Simulation summary

Ba2InBiO in No. 11, at T = 300 K by r2SCAN+rVV10 → third-order anharmonic force in classically sampled thermal configurations as a percent of the harmonic force 23, four-phonon scattering as a percentage of all scattering of heat-carrying phonons 8, coherence contribution to lattice thermal conductivity in percent 3
zirconium tritelluride in No. 11, conduction-band electrons by HSE06 + spin-orbit coupling → thermopower at 600 K for a doping level of 1e+18 cm⁻³ -40 μV K⁻¹, thermopower at 600 K for a doping level of 1e+19 cm⁻³ -40 μV K⁻¹, thermopower at 600 K for a doping level of 1e+20 cm⁻³ -38 μV K⁻¹, thermopower at 600 K for a doping level of 1e+21 cm⁻³ -21 μV K⁻¹
MgRh2Se4 in Fd-3m by HSE06 hybrid DFT → high-frequency dielectric constant 10.5, RI 3.24, birefringence 0.000, reflectivity below the band gap 0.279, α_el 27.1 Å³ per formula unit
Sm2ZrS5 in Pnma, at 300 K by r2SCAN meta-GGA → third-order anharmonic force in classically sampled thermal configurations as a percent of the harmonic force 16, four-phonon scattering as a percentage of all scattering of heat-carrying phonons 3, coherence contribution to lattice thermal conductivity in percent 9